First-principles data

Sc$_3$InAlN$_5$ (space group R3m, #160) (-2% uniaxial deformation along [1$\bar{1}$00]) was studied in PBE, where its cell parameter a equals 3.136 Å, its cell parameter along the c axis equals 38.63 Å, its mass per unit volume equals 5.180 g/cm³, its mean nearest-neighbour (NN) spacing equals 2.183 Å, its smallest first-neighbour distance of scandium equals 2.206 Å and its longest Sc bond length in the first coordination shell equals 2.261 Å.